First-principles data

gas-phase reaction Si(CH3)3(N(C(CH3)(NCH(CH3)2))(CH(CH3)2)) → Si(CH3)3(N(C(CH3)(NCHCH3))(CH(CH3)2)) + CH3; r2SCAN-D4//PBE0-D3(BJ) (remark: not checked against measurements); ΔH_298K of reaction 268.9 kJ mol⁻¹
gas-phase reaction AlMe2(NiPr2) → AlHMe2 + iPrN=CMe2; CCSD(T)//PBE0-D3(BJ) (remark: not checked against measurements); ΔH_298K for the reaction 157.5 kJ mol⁻¹
the gas-phase reaction GeH3(NiPr2) → GeH4 + iPrN=CMe2; CCSD(T)//PBE0-D3(BJ) (remark: not checked against measurements); ΔH_298K for the reaction 57.2 kJ mol⁻¹
the gas-phase oxidative addition Ir(EtCp) + H2O → IrH(EtCp)(OH); PW6B95-D3(BJ)//ωB97X-D3(BJ) (remark: the same calculation in ωB97M-V missed its lab check on transition metals' reaction enthalpies; strong spin-orbit coupling is left out); 298 K reaction enthalpy -271.5 kJ mol⁻¹